Calculated properties

crystal, symmetry, case, theory, remark, result
tetratantalum hafnium pentacarbide, "I4/m, #87", -, PET-OMat-S (machine-learned potential), -, E_f -0.73 eV per atom
As1 Cs2 Mg1 P1 Pb1, "Pmm2, #25", -, HSE06 hybrid DFT, -, computed E_g 0.00 eV
stannite-type Cu2ZnGeTe4, -, "lead-on-copper substitution (Pb_{Cu}), 1 out of 8", PET-MAD-S 1.6 (machine-learned potential), -, substitution energy 1.02 eV
P1 S8 V4, "F-43m, #216", "chromium-on-vanadium substitution (Cr_{V}), 1 out of 8", r2SCAN meta-GGA, doubtful, density of states within about 0.4 eV of the Fermi energy 0.321 states/eV per atom; spin polarisation in the vicinity of the Fermi level -16.54 %; total spin magnetic moment of the cell 6.196 μ_B; maximum site-projected spin moment 1.352 μ_B
diindium pentatelluride, "C2/m, #12", "nanosheet, 3-layer-thick film", HISS, -, computed E_g 1.55 eV
Ge4 Hf2 Ti3 (010), "P2_1/c, #14", thickness t = 10.3 Å, HSE06 hybrid DFT, -, density of states within about 0.2 eV of the Fermi energy 0.488 states/eV per atom
molybdenum trioxide, "Pnna, #52", -, r2SCAN meta-GGA, -, unit-cell parameter a 5.623 Å; lattice parameter b 7.157 Å; cell parameter along the c axis 5.456 Å
P3 Pd6 Y2, "P31m, #157", "hafnium-on-yttrium substitution (Hf_{Y}), 1 out of 6", HSE06 hybrid DFT, -, density of states within about 0.4 eV of the Fermi energy 0.371 states/eV per atom